LDA+SOC predicts that L12 Pd₃Ti (space group Pm3̄m) (remark: doubtful) has a density of states within about 0.2 eV of the Fermi energy of 0.315 states/eV per atom.